crystal	space group	theory	remark	energy of mixing from K2LiSb and Cs2LiSb in the Cmcm structure [meV/atom]
Li₂KCs₃Sb₂	Pm, monoclinic	PBEsol+D3	doubtful: it includes the strain energy of another functional's geometry	7.337